DFT results

initially clean Cu(111) with 9.1 F atoms added per nm², recoil ejection of Cu from the surface, kick along the outward normal to the Cu atom, which has 9 Cu-Cu and 2 Cu-F bonds to the surface and lies 1.33 Å below the highest atom, 0.66 nm² cell at 0 K, one trajectory after a recoil of 5.908 eV / r2SCAN molecular dynamics (remark: may be off, as the trajectory didn't conserve energy well) / local moment μ_Cu (within atomic spheres, t = 112.27 fs): 0.00 μ_B / local moment μ_Cu (within atomic spheres, t = 135.15 fs): 0.14 μ_B / local moment μ_Cu (within atomic spheres, t = 167.84 fs): 0.23 μ_B